Simulation summary

At the r2SCAN level, a Zn atom (bonded to 5 O; to 4 O without the defect; 3.49 Å from the defect) at an O vacancy holding one H (charge -1; as H on metal; the missing O was bonded to 1 In, 1 Ga and 2 Zn; nearest metals Ga at 1.5 Å, Zn at 1.9 Å, In at 2.0 Å, Zn at 2.7 Å and Zn at 2.8 Å) in amorphous InGaZnO_x (In/Ga/Zn molar ratio 5/1/6) (remark: such values missed their lab check; a learned potential made the glass; it may ionize in a larger cell; metals trap two of the electrons, and in HSE06 such forms are almost never as stable as charge +1) shows a nuclear quadrupole coupling constant C_Q of ⁶⁷Zn of 15.6 MHz and an asymmetry parameter η of the electric field gradient tensor of 0.67.